PBEsol + transition-state theory with r2SCAN vibrations gives V_Si on Si-terminated C11b MoSi<sub>2</sub>(101) (ideal cut, lowest-energy termination) (remark: the same calculation in r2SCAN missed its lab check on pure metals' adatoms; this ideal face wouldn't be stable in equilibrium) a lg D<sub>defect</sub> (D in cm²/s, 300 °C, along [010]) of -11.4.